When BaSrIrBiO6 (space group P1, triclinic) is calculated with r2SCAN (remark: doubtful), the mixing energy relative to Ba2IrBiO6 and Sr2IrBiO6 in the P-1 structure is 9.627 meV atom⁻¹.